* rhombohedral F6LuNa3 [R3]: HSE06 E_form -3.4 eV/atom
* monoclinic Al3AsGaN2P [Cm]: r2SCAN+SOC (remark: doubtful: it includes the strain energy of another functional's geometry) E_form -0.7 eV/atom